Calculated properties

Calculations on ZnMgSe2 [P3m1] with GLLB-SC yield a hole mass (harmonic mean over directions) of 0.422 m_e. Calculations on Pd2CaSi2 (100) [I4/mmm] (d_slab = 4.2 Å) with PBEsol (remark: doubtful) yield a density of states within about 0.2 eV of the Fermi level of 0.654 states/eV per atom. Calculations on the (11-20) surface of Al2O3 [R3m] (4.5 Å film) with PBEsol yield a surface energy of 1.62 J/m2. Experiment gives Al2O3 (phase not stated) a mean surface energy of 0.905 J/m² (face). Calculations on the (110) surface of MoGeSi [I4mm] (4.6 Å film) with optB88-vdW yield a density of states within about 0.2 eV of the Fermi level of 0.700 states/eV per atom.